TPSS run on monoclinic CrWMoO9 in P2/m, No. 10 (remark: doubtful: it includes the strain energy of another functional's geometry) finished: mixing energy relative to W2MoO9 and Cr2MoO9 in the Cmmm structure = 17.88 meV/atom